{"formula": "HfNbV₂O₈", "sg": "#47", "xc": "PBEsol", "remark": "doubtful: the cell and its end members may not have kept one structure", "excess enthalpy over a mechanical mixture of Pmmm HfV₃O₈ and Pmmm HfNb₃O₈ [meV atom⁻¹]": -39.57}